Ca2RuPtO6 [C2/m, monoclinic]
functional: DFT-LDA
remark: doubtful: it includes the strain energy of another functional's geometry
E_mix (ref. CaPtO3 and CaRuO3, both Cmcm): 13.24 meV/atom